DFT results

At the r²SCAN level, tetragonal calcium nickel nitride (CaNiN) (space group P4_2/mmc) shows an elastic constant C33 of 148.8 GPa, an elastic constant C44 of 45.39 GPa, a Hill-averaged Poisson ratio of 0.284, a longitudinal acoustic velocity (polycrystalline average) of 6.762 km/s, a S-wave velocity of the polycrystalline material of 3.713 km/s and a Debye temperature from elastic constants of 504.2 K.

At the r²SCAN level, trigonal InGa4AlN6 (space group P3) (-0.5% uniaxial strain along [0001]) shows an energy at which optical absorption first reaches 10 per micrometre of 3.787 eV, a power reflection coefficient at 589 nm of 18.16 %, an index of refraction n for 589 nm light of 2.486, an Im(ñ) at 589 nm of 0.003, an index of refraction n for 193 nm light of 2.716 and an Im(ñ) at 193 nm of 1.114.